Computed values

Calculations on substitutional H on an O site in amorphous In-Ga-Sn-Zn oxide, In:Ga:Sn:Zn = 2:1:1:2 with DFT (r2SCAN) (remark: a learned potential made the glass; not checked against measurements) yield a standard deviation over sites of the reaction energy per H of filling the vacancy from H2 gas (charge 0 when empty and +1 when filled, Fermi level at the conduction band minimum) of 0.30 eV and a standard deviation over sites of the reaction energy per H of filling the vacancy from H2 gas (charge +2 when empty and +1 when filled, Fermi level at the conduction band minimum) of 0.51 eV.
With hybrid DFT (HSE06), we obtain for a V_O filled by one H in amorphous In-Mg-O, In:Mg = 5:1 (remark: a learned potential made the glass; not checked against measurements) a standard deviation over sites of the reaction energy per H of filling the vacancy from H2 gas (charge 0 when empty and +1 when filled, Fermi level at the conduction band minimum) of 0.24 eV and a standard deviation over sites of the reaction energy per H of filling the vacancy from H2 gas (charge +2 when empty and +1 when filled, Fermi level at the conduction band minimum) of 0.47 eV.